DFT results

DFT-r2SCAN predicts that potassium oxide (space group Pnma, No. 62) has a shear modulus of 14 GPa and a Young's modulus of 36 GPa. DFT-r2SCAN predicts that PtMoSi (space group Pnma, No. 62) has a shear modulus of 96 GPa and a Young's modulus of 256 GPa. DFT-r2SCAN gives potassium yttrium tetrafluoride (space group Cmcm, No. 63) a shear modulus of 18 GPa and a Young's modulus of 45 GPa. r²SCAN+rVV10 gives arsenic pentafluoride (space group I4/m, No. 87) a shear modulus of 21 GPa and a Young's modulus of 51 GPa. DFT-r2SCAN gives LiBAs2 (space group Pm) (no spin) a shear modulus of 37 GPa and a Young's modulus of 91 GPa. r²SCAN+rVV10 predicts that kagome Bi5Ti3Cs has a shear modulus of 18 GPa and a Young's modulus of 46 GPa. r²SCAN+rVV10 gives Si4BiAs5 (space group P-3m1, No. 164) a shear modulus of 24 GPa and a Young's modulus of 58 GPa. DFT-PBE gives β-pentalithium aluminate a shear modulus of 51 GPa and a Young's modulus of 127 GPa. r²SCAN+rVV10 predicts that ordered Hg0.8Cd0.2O (space group Ama2, No. 40) has a shear modulus of 14 GPa and a Young's modulus of 40 GPa. r²SCAN+rVV10 gives Hg3ReO6 (space group P-1) a shear modulus of 8 GPa and a Young's modulus of 22.2 GPa. DFT-r2SCAN gives CoSiP (space group Pmn21) a shear modulus of 94.6 GPa and a Young's modulus of 239 GPa. DFT-r2SCAN predicts that In8PdLa2 (space group P4/mmm, No. 123) has a shear modulus of 31.2 GPa and a Young's modulus of 80 GPa. DFT-r2SCAN predicts that Be4FeCr (space group F-43m, No. 216) has a shear modulus of 153 GPa and a Young's modulus of 319 GPa. DFT-r2SCAN gives GaVOs2 (space group Fm-3m, No. 225) a shear modulus of 143.8 GPa and a Young's modulus of 371 GPa. DFT-r2SCAN gives Ir3Sc (space group P4/mmm, No. 123) a shear modulus of 139 GPa and a Young's modulus of 354 GPa. DFT-r2SCAN predicts that ZnCu2Na2Te3 (space group P63mc, No. 186) has a shear modulus of 19 GPa and a Young's modulus of 49 GPa. r²SCAN+U gives CeCu3Cr4O12 (space group Im-3) a shear modulus of 116 GPa and a Young's modulus of 297 GPa. DFT-r2SCAN gives scheelite-type barium molybdate (space group I41/a, No. 88) a shear modulus of 26 GPa and a Young's modulus of 68 GPa. r²SCAN+rVV10 gives Bi6Cr2O15 (space group Ccc2) a shear modulus of 19 GPa and a Young's modulus of 50 GPa. DFT-PBE gives manganese monosilicide (space group Pm-3m, No. 221) a shear modulus of 100 GPa and a Young's modulus of 262 GPa. DFT-r2SCAN gives GdNb3WC5 (space group R3m) a shear modulus of 188 GPa and a Young's modulus of 460 GPa. DFT-r2SCAN gives SnAu2Na (space group Cmcm, No. 63) a shear modulus of 13 GPa and a Young's modulus of 36 GPa. DFT-r2SCAN gives LiIn5Se8 (space group P-42m) a shear modulus of 15 GPa and a Young's modulus of 38 GPa. DFT-r2SCAN predicts that Ta3Mo2C4 (space group R-3m) has a shear modulus of 167.3 GPa and a Young's modulus of 426 GPa. DFT-r2SCAN predicts that calcium cyanamide (space group R-3m, No. 166) has a shear modulus of 19 GPa and a Young's modulus of 53 GPa. DFT-r2SCAN gives LaPt2B (space group P6222) a shear modulus of 35 GPa and a Young's modulus of 97 GPa. DFT-PBE gives CeV4Si2N2 (space group Cmmm) a shear modulus of 105 GPa and a Young's modulus of 264 GPa. r²SCAN+rVV10 predicts that BiMg7 (space group Fm-3m, No. 225) has a shear modulus of 20 GPa and a Young's modulus of 52 GPa. r²SCAN+rVV10 gives α-sodium azide a shear modulus of 13 GPa and a Young's modulus of 33 GPa. DFT-r2SCAN gives Pb2Rh (space group Cmce, No. 64) a shear modulus of 31 GPa and a Young's modulus of 82 GPa. DFT-r2SCAN predicts that antiperovskite InSc3B (space group Pm-3m, No. 221) has a shear modulus of 61 GPa and a Young's modulus of 146 GPa. DFT-r2SCAN predicts that Mn3Ni2PdAs3 (space group Imm2) has a shear modulus of 34 GPa and a Young's modulus of 93 GPa.